Simulation summary

Formula	Space group	Functional	Result
Ca2Ni4Ga3Si	P-4m2	r2SCAN meta-GGA	magnetic moment 0.04 μB per atom
CsNaPtSb2	Cmcm	r2SCAN+rVV10	field gradient Vzz (Cs) -3.53 ×10²¹ V/m²; field gradient's asymmetry (Cs) 0.88; quadrupole coupling size (Cs) 0.293 MHz; highest NQR line (Cs) 0.058 MHz; field gradient Vzz (Na) 0.85 ×10²¹ V/m²; field gradient's asymmetry (Na) 0.69
Li4NiMn3(PO4)4	Pm	r2SCAN+U	electron effective mass 9.20 electron masses
HfZrAu6	Pmm2	r2SCAN meta-GGA	interband ε2 (3 eV) 11; interband ε2 (5 eV) 13
ScFe2Ga	Pmma	r2SCAN meta-GGA	magnetic moment 1.06 μB per atom
LuAg(SO4)2	P2_1/m	r2SCAN meta-GGA	electrons per atom (filled shells, S 3p) 1.2; band centre from the valence band top (filled shells, S 3p) -7.66 eV; electrons per atom (filled shells, O 2p) 4.9; band centre from the valence band top (filled shells, O 2p) -4.37 eV
Tl2PtCl6	Fm-3m	r2SCAN+rVV10	mean Bader basin volume (Tl) 28.9 Å³; mean Bader basin volume (Pt) 14.0 Å³; mean Bader basin volume (Cl) 26.0 Å³
CsNiH3	P6_3/mmc	r2SCAN meta-GGA	mean Bader charge (Cs) 0.78 e; mean Bader charge (Ni) 0.43 e; mean Bader charge (H) -0.40 e